Simulation summary

When rhombohedral InNb4Te4Se4 (01-12) in R3m is calculated with band alignment (HSE06, as a correction to r2SCAN+rVV10), the lower of the HSE06 electron and hole injection barriers from InP is -0.41 eV, the VBO for holes coming from InP (HSE06, most stable face) is -0.05 eV and the HSE06 conduction band offset relative to InP for the most stable surface is -0.41 eV.